DFT results

| formula | symmetry | theory | remark | Y2NCl3–Y2NBr3 mixing energy (C2/m endmembers as reference) [meV/atom] |
|---|---|---|---|---|
| Y4N2Br5Cl | Cm | TPSS | doubtful: it includes the strain energy of another functional's geometry | -0.218 |